Ir₃RhAl₆ (#156), neutral Ir vacancy (site 2 of 3), supercell of 30 atoms by hybrid DFT (HSE06) -> mean density of states in a window of roughly ±0.4 eV centred on E_F 0.364 states/eV per atom